1. 4H-Ag in P63/mmc, (0001) surface, 7.0 Å film: WC (remark: doubtful: the k-mesh, or the interpolation on it, may be too coarse) work function 4.70 eV; vs measured: Ag (Fm-3m): work function 4.5 eV (approximate value)
2. Ni$_{3}$In$_{2}$Bi$_{2}$(001) slab in C2/m, film thickness 5.1 Å: GGA-PBEsol work function 4.20 eV